First-principles data

compound, symmetry, functional, mixing enthalpy with respect to R-3 ZnTiO3 and R-3 MgTiO3 [meV atom⁻¹]
MgZnTi2O6, R3, HSE, -2.016